First-principles data

formula & symmetry & functional & remark & formation energy [eV per atom] \\
\hline
tetragonal FePt$_4$Pd$_4$ & No. 139 & DFT-PBEsol & - & -0.10 \\
FeCo5 & P4/mmm & MACE-MPA-0 (machine-learned potential) & - & 0.03 \\
orthorhombic Al$_3$In$_3$P$_2$As$_3$Sb & No. 25 & LAK & doubtful: it includes the strain energy of another functional's geometry & -0.45 \\
In5Al & Cmmm & r2SCAN+SOC & - & 0.09 \\